At the transition-state theory on PBE0-D3(BJ) level, the gas-phase reaction CoCl2 + SiH4 → CoHCl + SiH3Cl (remark: not checked against measurements; the saddle lies below the separated products; oxidative addition wasn't searched) shows a base-10 logarithm of the per-molecule reaction rate in s⁻¹ at 200 °C and p(co-reactant) = 100 Pa of -3.0, a base-10 logarithm of the per-molecule reaction rate in s⁻¹ at 300 °C and p(co-reactant) = 100 Pa of -1.8 and a base-10 logarithm of the per-molecule reaction rate in s⁻¹ at 400 °C and p(co-reactant) = 100 Pa of -0.9.

According to DD-PBE0 on HSE06 geometries, a defect pair of Zn on the Ga site and Zn on the Ga site in GaInO4Zn (P2/m) (Ga and Zn ordered in rows, charge -1, spin 1/2, about Cs symmetry, nucleus: Zn with 4 O at 1.94 to 2.00 Å, 2.46 Å from the atom with the most spin) has a ⁶⁷Zn electric quadrupole coupling e²qQ/h of 11.4 MHz and a net unpaired spin inside the atomic Voronoi polyhedron of 0.015 electrons.

At the DFT-PBEsol level, perovskite SrTiO3 ((110) film at -1% biaxial strain, space group Cm, pseudocubic axes a ≤ b) (remark: not checked against measurements; functionals disagree on whether it's polar; its symmetry isn't settled; omits the quantum motion that keeps real SrTiO3 non-polar) shows a polar displacement parallel to a averaged over titanium sites of 0.039 angstrom, a site-averaged Ti polar displacement δ_b of 0.032 angstrom and an average c-axis polar displacement of titanium atoms of 0.000 angstrom.

At the r2SCAN+rVV10 level, one Ar atom in amorphous silicon oxycarbide with 9% C and no H (modelled as Si42C10O64) (at one cell's bottleneck, in a ring of 12 Si, 1 C and 11 O atoms, centred 2.79 Å from the nearest atom of the undisturbed glass, closest contact Ar to O 2.88 Å, at the transition state) (remark: the glass is a bond-switching model; the top is approximate, as no saddle converged) shows an ω_harm of the guest (highest mode, fixed host) of 140 cm-1 and a harmonic wavenumber ν̃ of the 2nd highest guest mode in a rigid glass matrix of 70 cm-1.

At the r2SCAN+rVV10 level, lone niobium atom on a free-standing one-layer 1H-MoSe2 membrane with one vacant Se column (two Se atoms missing) (remark: this method missed its lab check) shows an E_ads at the most favorable site, referenced to the isolated atom, positive for binding of 5.53 eV, a transition-state energy for penetration relative to the free atom of -3.26 eV, a most favourable site energy per Nb atom relative to bulk Nb of 1.23 eV, a transition-state energy for passing through the sheet, relative to bulk Nb of 3.51 eV, an energy of the most strongly bound site measured from the adatom state on the pristine sheet of -3.34 eV and an energy at the through-sheet saddle point with respect to an adatom on the defect-free sheet of -1.06 eV.

At the r2SCAN-D4//PBE0-D3(BJ) level, the gas-phase reaction SiCl4(thf) → SiCl4 + THF (thf: tetrahydrofuran) (remark: not checked against measurements; a ligand is only loosely held) shows a DH_298 (bond dissociation enthalpy) of 13.4 kJ mol⁻¹.

At the r2SCAN-D4//ωB97X-D3(BJ) level, the gas-phase reaction WCl5 + SiH(NH2)3 → WHCl4 + SiCl(NH2)3 (second reactant: a molecular model of a hydride on nitride; surface modeled: silicon nitride) (remark: not checked against measurements; strong spin-orbit coupling is left out) shows a heat of reaction ΔH at 298 K of -25.5 kJ mol⁻¹.

According to scalar-relativistic MP2, an isolated Se⁰–Mo⁰ atom pair (pair energy minus the sum of the isolated-atom energies, lowest state found) (remark: not checked against measurements; less sure, as one determinant describes the pair poorly) has an E_int at R = 1.2 Å of 70.25 eV.